First-principles data

When a Ti atom occupying an Al lattice site next to a Ge atom occupying an Al lattice site in wurtzite aluminum nitride [P6$_{3}$mc] (minimum-energy configuration at every charge state) is calculated with r2SCAN (remark: the pair may not be bound; its two charges lie on unlike sites or axes; not checked against measurements), the (+2/+1) defect level above the top of the valence band is 2.57 eV, the pressure coefficient of ε(+2/+1) − E$_{V}$ is 7 meV/GPa and the pressure coefficient of the (+2/+1) transition level relative to the conduction band, as depth below the CBM is 35 meV/GPa.

We ran HSE06 on r2SCAN geometries on In_i in amorphous HfO$_{2}$ (averaged over the lowest-energy site in each cell) (remark: not checked against measurements; a learned potential made the glass) and found that its (+3/+1) defect level above the top of the valence band is 3.25 eV.

We ran HSE06 on a Ta atom occupying a Si lattice site in zirconium orthosilicate [I4$_{1}$/amd] (remark: spin-orbit coupling matters here, and is left out; less sure for a partly filled d or f shell; the host's gap may be too narrow; this method missed its lab check) and found that its (+1/0) defect level above the top of the valence band is 5.21 eV and its (+1/0) defect level below the bottom of the conduction band is 1.24 eV.

We ran DD-r2SCAN on a Zn atom occupying an Al lattice site next to a Cl atom occupying an O lattice site in α-aluminum oxide [R$\bar{3}$c] (minimum-energy configuration at every charge state) (remark: not checked against measurements) and found that its (+1/0) defect level above the top of the valence band is 1.80 eV, its pressure coefficient of ε(+1/0) − E$_{V}$ is -10 meV/GPa and its pressure coefficient of the (+1/0) transition level relative to the conduction band, as depth below the CBM is 60 meV/GPa.

When a Pd atom occupying a Zn lattice site in zinc-blende ZnS is calculated with G₀W₀@r2SCAN + r2SCAN relaxation energies (remark: less sure for a partly filled d or f shell; the host's gap may be too narrow; not converged with the cell's size; not checked against measurements), the (-1/-2) defect level above the top of the valence band is 3.42 eV.

We ran DD-RSH-CAM on a Pt atom occupying an In lattice site in ordered In$_{0.25}$Al$_{0.75}$P [P$\bar{4}$3m] (alloy with an ordered atomic arrangement) (remark: spin-orbit coupling matters here, and is left out; less sure for a partly filled d or f shell; a charge may not be stable) and found that its (+2/+1) defect level above the top of the valence band is 0.11 eV and its (+2/+1) defect level below the bottom of the conduction band is 2.44 eV.

When In on a lattice site next to Al on a lattice site in diamond cubic silicon (overall spin moment 0 μB when the defect charge is 0, 1 μB when it is -1) is calculated with HISS (remark: this method missed its lab check), the (0/-1) defect level above the top of the valence band is 0.78 eV and the (0/-1) defect level below the bottom of the conduction band is 0.64 eV.

We ran r2SCAN on a Cl atom occupying a C lattice site in 3C-silicon carbide [F$\bar{4}$3m] (overall spin moment 0 μB when the defect charge is +3, 1 μB when it is +2) (remark: this method missed its lab check) and found that its (+3/+2) defect level above the top of the valence band is 0.97 eV and its (+3/+2) defect level below the bottom of the conduction band is 0.75 eV.

We ran HSE06 on an interstitial H atom next to a Ti atom occupying a Si lattice site in β-silicon nitride (minimum-energy configuration at every charge state) (remark: not checked against measurements) and found that its (+1/0) defect level above the top of the valence band is 2.76 eV, its pressure coefficient of ε(+1/0) − E$_{V}$ is 10 meV/GPa and its pressure coefficient of the (+1/0) transition level relative to the conduction band, as depth below the CBM is 4 meV/GPa.

We ran dielectric-dependent range-separated hybrid r2SCAN on Hf on N's site in free-standing monolayer h-BN (remark: the same atoms are lower as another defect; such values missed their lab check) and found that its (+1/0) defect level above the top of the valence band is 2.62 eV, its absolute (+1/0) transition level (vacuum level = 0) is -5.23 eV, its (0/-1) defect level above the top of the valence band is 5.25 eV and its absolute (0/-1) transition level (vacuum level = 0) is -2.60 eV.

When a H atom occupying an As lattice site in ordered In$_{0.25}$Al$_{0.75}$As [P$\bar{4}$3m] (alloy with an ordered atomic arrangement) is calculated with DD-RSH-CAM (remark: a charge may not be stable), the (0/-1) defect level above the top of the valence band is 1.60 eV, the (0/-1) defect level below the bottom of the conduction band is 0.66 eV, the (-1/-2) defect level above the top of the valence band is 1.83 eV and the (-1/-2) defect level below the bottom of the conduction band is 0.42 eV.

When N on O's site in hexagonal La2O3 [P-3m1] (net spin 1 μB at charge +4 and 2 μB at charge +3, in a metastable form at charge +4) is calculated with HISS (remark: may be a broken-symmetry spin state; one charge is never the lowest (negative U); the host itself traps this carrier about as well; this method missed its lab check), the (+4/+3) defect level above the top of the valence band is 0.72 eV and the (+4/+3) defect level below the bottom of the conduction band is 5.17 eV.

We ran r2SCAN+rVV10 on r2SCAN geometries on an extra Ta atom in hydrogenated amorphous silicon carbonitride (SiCN:H) with 39% H (mean over cells' lowest sites) (remark: not checked against measurements; the glass is a bond-switching model; an electronic state is unsure) and found that its (+3/+2) defect level above the top of the valence band is 0.05 eV.

When an interstitial Pt atom in zinc-blende boron phosphide [F$\bar{4}$3m] is calculated with DD-RSH-CAM (remark: a lower state may be missing; spin-orbit coupling matters here, and is left out; less sure for a partly filled d or f shell; this method missed its lab check), the (+1/0) defect level above the top of the valence band is 0.42 eV and the (+1/0) defect level below the bottom of the conduction band is 1.54 eV.

When Sc on Mo's site in 3R-MoS2 [R3m] is calculated with r2SCAN+rVV10 with HSE06 band edges (remark: less sure for a partly filled d or f shell; a charge may not be stable; an unsure finite-size correction; this method missed its lab check), the (-2/-3) defect level above the top of the valence band is 1.38 eV and the (-2/-3) defect level below the bottom of the conduction band is 0.05 eV.

When an interstitial Co atom in ferroelectric lithium tantalate is calculated with HSE06 (remark: a lower state may be missing; less sure for a partly filled d or f shell; the host's gap is unsure; this method missed its lab check), the (+4/+3) defect level above the top of the valence band is 0.98 eV, the (+4/+3) defect level below the bottom of the conduction band is 4.45 eV, the (+3/+2) defect level above the top of the valence band is 2.35 eV, the (+3/+2) defect level below the bottom of the conduction band is 3.08 eV, the (+2/+1) defect level above the top of the valence band is 3.89 eV and the (+2/+1) defect level below the bottom of the conduction band is 1.54 eV.